Calculated properties

Formula; Space group; Functional; Calculated band gap [eV]
tetragonal Ta5Se4; I4/m, No. 87; r2SCAN; 0.00
tetragonal Ba3V2O7; I4/mmm, No. 139; HSE06; 1.23
orthorhombic Sr2In2O5; Pbcm, No. 57; HSE06; 3.15
tetragonal TaMo2O6; P42/mnm, No. 136; HSE06; 1.05